DFT results

| Compound | Case | Method | Hirshfeld charge of the titanium atom [e] | Least positive Hirshfeld charge on one tert-butoxo ligand [e] | Most positive Hirshfeld charge on one tert-butoxo ligand [e] |
|---|---|---|---|---|---|
| gaseous Ti(OtBu)4 | name: tetrakis(tert-butoxo)titanium | ωB97X-D3(BJ) | 0.59 | -0.16 | -0.14 |